First-principles data

At the r²SCAN level, a nanosheet of ordered PbSe₀.₁₂₅S₀.₈₇₅ (remark: doubtful: the cell and its end members may not have kept one structure) shows an energy of mixing from PbSe and PbS as such sheets of 2.739 meV/atom. At the PBEsol level, a sheet of Pb8Se5S3 (remark: doubtful: the cell and its end members may not have kept one structure) shows an energy of mixing from PbSe and PbS as such sheets of 7.545 meV/atom. At the PBE level, a nanosheet of ordered PbSe₀.₇₅S₀.₂₅ (remark: doubtful: the cell and its end members may not have kept one structure) shows an energy of mixing from PbSe and PbS as such sheets of 6.765 meV/atom. At the HSE06 level, a nanosheet of ordered PbSe₀.₂₅S₀.₇₅ (remark: doubtful: it includes the strain energy of another functional's geometry) shows an energy of mixing from PbSe and PbS as such sheets of 0.286 meV/atom.